Simulation summary

Q: What does r²SCAN give for hexagonal La1 Os1 (space group P63/mmc)?
A: The formation energy is -0.17 eV/atom.

Q: What does r²SCAN give for hexagonal copper(I) thiocyanate (space group P63mc)?
A: The electronic permittivity by r2SCAN is 4.59.

Task: estimate the r²SCAN result for tetragonal As4 Nb5 Pd4 (space group I4/m).
Answer: share of sunlight that a flat surface absorbs 44 %, plasmonic quality −ε1/ε2 at 633 nm 0.00, reflectance at 633 nm 50 %, transmittance of daylight through a film 10 nm thick 22 %, contrast of the reflectance between polarisations at 633 nm 2 points and ratio of the second-greatest to the greatest of the three principal plasma energies 0.88

Task: estimate the r²SCAN result for tetragonal Pb1 Sr1 Tm1 (space group I4/mmm).
Answer: formation energy -0.64 eV/atom

Q: What does r²SCAN+rVV10 give for monoclinic Ba1 S4 Sb2 (space group P21)?
A: The formation energy is -0.96 eV/atom.

Task: estimate the r²SCAN+rVV10 result for trigonal Pb2 Pt3 Te2 (space group P-3m1).
Answer: width of the hyperbolic range of photon energy 0.00 eV, chroma C* 1, lightness L* 81, redness a* -1, yellowness b* 0.00 and least plasma energy over polarisations 3.38 eV

Q: What does r²SCAN give for hexagonal P2 Si1 W3 (space group P-6m2) (NSP calculation)?
A: The volume is 14.6 Å³/atom.

Task: estimate the r²SCAN+rVV10 result for CsRhGe (space group P4/nmm).
Answer: energy above competing phases -62 meV/atom and states at Fermi level 0.18 per eV per atom

Task: estimate the r²SCAN result for rhombohedral B2 Ba1 H8 Na1 (space group R-3m).
Answer: net magnetic moment 0.00 μB/atom

Q: What does r²SCAN give for delafossite AgAlO2 (space group R-3m)?
A: The formation energy is -2.18 eV/atom.

Task: estimate the r²SCAN result for orthorhombic Na1 Nb2 O6 Rb1 (space group Amm2) (NSP calculation).
Answer: density 4.97 g/cm³ and cohesive energy 5.88 eV/atom

Task: estimate the r²SCAN result for orthorhombic O13 Rb2 W4 (space group Cmm2).
Answer: density 6.67 g/cm³, energy above competing phases 7 meV/atom and cohesive energy 6.07 eV/atom